When an ordered monolayer of the carboxylic acid C7H5F9O2 (R-COOH → RCOO* + H*, R = 1H,1H,2H,2H-perfluorohexyl, H* on a surface anion) on unmodified GaN (10-10) surface (2.03 molecules per nm², 1 per cell) is calculated with rev-vdW-DF2 (remark: not checked against measurements), the ΔE_rxn per molecule (vs uncoated surface + gas, negative if favourable) is -3.95 eV and the reaction energy per unit area relative to the uncoated surface and gas-phase molecules (negative = favorable) is -8.0 eV/nm².